Crystal; Space group; Functional; Result
barium yttrium nickel oxide (BaYNiO4); I4mm; r2SCAN+U; cell volume per atom 13.2 A^3/atom
NiPdAu; P4/nmm; r2SCAN; "bare Drude plasma energy 6.30 eV; unscreened plasma energy (minimum over polarisation directions) 5.93 eV; −ε_1/ε_2 at 633 nm 0.63; solar absorptance of an opaque sample 28 %; daylight transmittance of a 10 nm film 25 %; hyperbolic bandwidth 0.00 eV"
K2ErSbTe4; P2/m; r2SCAN+rVV10; "electron effective mass along [010] 0.15 m_0; electron effective mass at 3° from the a axis 0.29 m_0; m_e* at 3° from the ab-plane normal 0.64 m_0"
hafnium niobium silicide (Hf2Nb3Si4); P21/c; r2SCAN; "average QTAIM atomic volume of Hf 14.5 Å³; average QTAIM atomic volume of Nb 14.8 Å³; average QTAIM atomic volume of Si 18.6 Å³"
ordered Zr0.75Ti0.25N; R-3m; r2SCAN; "real dielectric function ε_1(633 nm) -13; imaginary part of the dielectric function at 633 nm 2.1"
iron scandium fluoride (FeScF6); Fm-3m; HSE06; calculated bandgap energy 5.71 eV
C18H12CuN2O2; P21/c; r2SCAN+rVV10; "m* of holes at 16° from the normal to (100) 2.1 m_0; hole mass along the b-axis 5.7 m_0"
Cu2SiO3; Cmc21; HSE06; calculated bandgap energy 2.97 eV